DFT results

Q: What does LAK on r²SCAN geometries give for an O atom (neighbours Ga at 1.85 Å (which has 3 O), Ga at 1.86 Å (5 O), Zn at 2.00 Å (4 O); 2.99 Å from the defect) at an O vacancy (charge +1; the missing O was bonded to 1 In and 2 Ga; nearest metals Ga at 1.7 Å, In at 2.2 Å, Ga at 2.5 Å, Zn at 3.0 Å and Ga at 3.5 Å) in low-density a-InGaZnO$_4$ (ρ = 5.53 g/cm³) (remark: a learned potential made the glass; it may ionize in a larger cell; this form is never the stable one in HSE06)?
A: The s-projected atomic spin population (PAW sphere) is 0.006 electrons and the p-orbital spin population in the atom's PAW sphere is 0.056 electrons.

Task: estimate the HSE06 on r²SCAN geometries result for an O atom (neighbours Ga at 1.81 Å (which has 3 O), Ga at 1.88 Å (4 O), In at 2.19 Å (5 O); 2.78 Å from the defect) at an O vacancy (charge +1; the missing O was bonded to 3 Ga; nearest metals Ga at 1.7 Å, Ga at 2.1 Å, Ga at 2.4 Å, Ga at 3.4 Å and In at 3.6 Å) in amorphous InGaZnO_x (In/Ga/Zn molar ratio 1/4/1) (remark: a learned potential made the glass; this form is never the stable one in HSE06).
Answer: s-projected atomic spin population (PAW sphere) 0.005 electrons and p-orbital spin population in the atom's PAW sphere 0.063 electrons

Task: estimate the HSE06 on r²SCAN geometries result for an O atom (neighbours Zn at 1.93 Å (which has 3 O), Zn at 2.03 Å (4 O), Zn at 2.07 Å (3 O), Zn at 2.14 Å (4 O); 3.1 Å from the defect) at an O vacancy holding one H (charge 0; as H on metal; the missing O was bonded to 4 Zn; nearest metals Zn at 1.7 Å, Zn at 2.1 Å, Zn at 2.2 Å, Zn at 2.7 Å and Ga at 3.2 Å) in amorphous gallium zinc oxide with an atomic Ga:Zn ratio of 1:5 (remark: a learned potential made the glass; it may ionize in a larger cell; this form is never the stable one in HSE06).
Answer: s-projected atomic spin population (PAW sphere) 0.014 electrons and p-orbital spin population in the atom's PAW sphere 0.033 electrons

Q: What does DFT-r2SCAN give for a Zn atom (neighbours O at 1.86 and 1.98 Å; nearest metal Zn at 2.69 Å; 4.74 Å from the defect) with the most spin in its sphere at an O vacancy holding one H (charge 0; as H on metal; the missing O was bonded to 1 Ga and 2 Zn; nearest metals Ga at 1.8 Å, Zn at 1.9 Å, Zn at 2.1 Å, Zn at 3.0 Å and Ga at 3.4 Å) in amorphous gallium zinc oxide with an atomic Ga:Zn ratio of 1:2 (remark: a learned potential made the glass; this form is never the stable one in HSE06)?
A: The s-projected atomic spin population (PAW sphere) is 0.119 electrons, the p-orbital spin population in the atom's PAW sphere is 0.078 electrons and the d-orbital spin population in the atom's PAW sphere is 0.001 electrons.